Simulation summary

molybdenum monocarbide, (10-10) film, about 10 Å thick, with P for the outermost C by LDA -> WF 5.3 eV
(100)-oriented zirconium silicon sulfide surface (P4/nmm), 8.8 Å film by HSE -> WF 4.4 eV
rutile VO2 (P42/mnm), (001) surface, 5.7 Å film by LDA -> WF 5.3 eV; vs expt.: VO2 (P21/c): work function = 4.81 eV
PtAu, (110) film, about 12 Å thick ({100} on the underlying cubic axes), with Ag for the outermost Au by GGA-PBE -> WF 5.0 eV
(001)-oriented W2MoSi6 surface (Immm), 4.8 Å film by r²SCAN -> WF 5.1 eV
(001)-oriented rocksalt indium nitride surface (Fm-3m), 9.4 Å film by PW91 -> WF 4.3 eV
(100)-oriented LaAuAl3 surface (I4mm), 4.4 Å film by vdW-DF-cx -> WF 3.8 eV
(110)-oriented RuNiAl2 surface (P4/mmm), 12.6 Å film by r²SCAN -> WF 4.9 eV
(100)-oriented HfSi4C5 surface (I-4), 3.5 Å film by r²SCAN -> WF 4.4 eV
(110)-oriented cobalt monogermanide surface (Pm-3m), 12.2 Å film by GGA-PBEsol -> WF 4.7 eV
(010)-oriented Ta3CN2 surface (Imm2), 13.5 Å film by GGA-PBEsol -> WF 4.7 eV
(11-20)-oriented NiAuSn2 surface (P-3m1), 4.2 Å film by GGA-PBE -> WF 4.2 eV
VNbC2 (P-6m2), (11-20) surface, 8.8 Å film by r²SCAN -> WF 3.6 eV
MgTaN2, (110) film, about 9 Å thick ({100} on the underlying cubic axes), with Cd for the outermost Mg by r²SCAN -> WF 2.8 eV
(010)-oriented YTaSi2 surface (Pmc2_1), 10.6 Å film by RPBE -> WF 3.1 eV
WCr2Si6 (C222), (001) surface, 6.4 Å film by GGA-PBE (remark: doubtful) -> WF 4.4 eV